DFT results

Q: What does PBE give for orthorhombic Ta4WB4 (space group Immm)?
A: The formation energy is -0.72 eV per atom.